C in Fd-3m, H on C's site, with the pure elements as reservoirs by HSE06 (remark: not checked against measurements) -> E_form (EF at midgap) 5.55 eV, most stable charge state with the Fermi level at midgap -1 e, energy of formation for net charge +1 with the electron chemical potential at the VBM 5.28 eV, energy of formation for net charge 0 with the electron chemical potential at the VBM 5.83 eV, energy of formation for net charge -1 with the electron chemical potential at the VBM 8.20 eV, energy of formation for net charge -2 with the electron chemical potential at the VBM 12.66 eV
cubic AlNi in Pm-3m, tantalum diffusion by exchange with a vacancy, substitutional on the Al site, paired with V_Al by r2SCAN -> Bader charge of Ta in the lowest-energy configuration 1.20 e, local magnetic moment on Ta in the most stable configuration 0.0 Bohr magnetons, relaxation volume in the lowest-energy state -0.1 Å3, minimum Ta-Ni distance in the ground state 2.48 Å, minimum Ta-Al distance in the ground state 2.91 Å